Simulation summary

Hf₆CN₅ (R3̄), neutral N vacancy (V_N) (site 1 of 3), 48 atoms per supercell; r2SCAN; mean outward NN displacement Δr around the defect 0.045 Å; max. displacement of host atoms 0.097 Å
ordered ZrS₁.₅Te₀.₅ (C2/m), neutral S vacancy (V_S) (site 1 of 3), 36 atoms per supercell; r²SCAN+D3(BJ); mean outward NN displacement Δr around the defect 0.397 Å; max. displacement of host atoms 0.439 Å
ordered Mg₀.₃₇₅Cd₀.₆₂₅Se (Pm), neutral Se vacancy (V_Se) (site 1 of 6), 32 atoms per supercell; r2SCAN; mean outward NN displacement Δr around the defect -0.316 Å; max. displacement of host atoms 0.705 Å
Ti-Co compound TiCo (Pnma), neutral Co vacancy (V_Co), 32 atoms per supercell; r2SCAN; mean outward NN displacement Δr around the defect 0.011 Å; max. displacement of host atoms 0.124 Å
Zn-Al compound ZnAl (P4/nmm), neutral Zn vacancy (V_Zn), 32 atoms per supercell; r2SCAN; mean outward NN displacement Δr around the defect -0.046 Å; max. displacement of host atoms 0.064 Å
yttrium tin silicide (Y₅SnSi₂) (I4/mcm), neutral Si vacancy (V_Si), 32 atoms per supercell; r2SCAN; mean outward NN displacement Δr around the defect 0.025 Å; max. displacement of host atoms 0.056 Å
InGa7N7As (Pm), neutral N vacancy (site 5 of 7), 32-atom cell; r2SCAN; mean outward NN displacement Δr around the defect -0.092 Å; max. displacement of host atoms 0.274 Å
B₅N₃PAs (Imm2), neutral As vacancy (V_As), 50 atoms per supercell; r2SCAN; mean outward NN displacement Δr around the defect -0.309 Å; max. displacement of host atoms 0.521 Å
indium gold arsenide (InAuAs₂) (C2/m), neutral In antisite on the As site (In_As), 36 atoms per supercell; PBEsol; mean outward NN displacement Δr around the defect 0.111 Å; max. displacement of host atoms 0.174 Å
Zr-Pd-Sn compound ZrPdSn (P6₃/mmc), neutral Sn vacancy (V_Sn), 36 atoms per supercell; r2SCAN; mean outward NN displacement Δr around the defect -0.034 Å; max. displacement of host atoms 0.368 Å
Zn₂Cd₅STe₆ (P1), neutral S antisite on the Te site (S_Te) (site 1 of 6), 28 atoms per supercell; r2SCAN; mean outward NN displacement Δr around the defect -0.226 Å; max. displacement of host atoms 0.257 Å
Au-Ag-Ga compound Au₅Ag₆Ga (C2/m), neutral Au vacancy (V_Au) (next to 6 Ag and 6 Au), 36 atoms per supercell; r2SCAN; mean outward NN displacement Δr around the defect -0.053 Å; max. displacement of host atoms 0.070 Å